First-principles data

α-quartz SiO2(10-10) with 7.6 vicinal silanols per nm², etch step (*O)SiF3 + H2O(g) → *OH + SiF3(OH)(g) (H2O breaking the last Si-O back bond; once the site has reacted with 2 HF), 1.31 nm² cell; r2SCAN+rVV10; highest occupied level of the slab (after the step, with any gaseous product gone, relative to vacuum) -8.55 eV; lowest unoccupied level of the slab (after the step, with any gaseous product gone, relative to vacuum) -2.23 eV; change in the cell's outward dipole (after the step, with any gaseous product gone, from the surface before the step) -0.04 e Å
a-Si₃N₄ with 4.3 NH₂/nm² and 4.3 NH/nm², etch step (*N)SiF3 + HCl(g) → *NH + SiClF3(g) (HCl breaking the last Si-N back bond; once the site has reacted with 2 HF; the site also has a dative bond to *NH2), attack on the 1.73 Å bond of Si, initially 1.61, 1.61 and 1.63 Å from its three F neighbours and 1.73 and 2.15 Å from its two N neighbours, 1.16 nm² slab cell; r2SCAN+rVV10 (remark: its edge-sharing tetrahedra may be unusually reactive; one patch of a glass that a learned potential made; one site of one small amorphous model; the surface is metastable, as it has a lower form); highest occupied level of the slab (after the step, with any gaseous product gone, relative to vacuum) -4.64 eV; lowest unoccupied level of the slab (after the step, with any gaseous product gone, relative to vacuum) -0.78 eV; change in the cell's outward dipole (after the step, with any gaseous product gone, from the surface before the step) 0.18 e Å
Si(100)-(2×1), with one H on each dimer atom, etch step (*Si)2(*SiH)Si• + C2F6(g) → (*Si)2(*SiH)SiF + CF3(CF2)(g) (the dangling bond taking F from C2F6), 1.18 nm² cell; r2SCAN+rVV10 (remark: its k-points omit Γ, so the gap may be too wide); highest occupied level of the slab (before the step, relative to vacuum) -5.10 eV; lowest unoccupied level of the slab (before the step, relative to vacuum) -3.97 eV; highest occupied level of the slab (after the step, with any gaseous product gone, relative to vacuum) -5.44 eV